DFT results

Compound	Symmetry	Method	Calculated least direct gap [eV]
Rb₂K₄Co₂O₅	P4₂/mnm, No. 136	HSE06	2.86